At the HSE06 on r²SCAN geometries level, an O atom (bonded to 1 In and 2 Ga; to 2 In and 2 Ga without the defect; 3.65 Å from the defect) at interstitial H (charge -1; as a hydroxyl; nearest metals Ga at 2.6 Å, Zn at 2.6 Å, Ga at 2.7 Å, Zn at 2.7 Å and In at 3.0 Å) in amorphous InGaZnO4 (cooled at 270 K/ps) (remark: such values missed their lab check; a learned potential made the glass; it may ionize in a larger cell; metals trap two of the electrons, and in HSE06 such forms are almost never as stable as charge +1; includes a lasting rearrangement of the glass) shows a ¹⁷O quadrupole coupling constant (C_Q) of 5.86 MHz.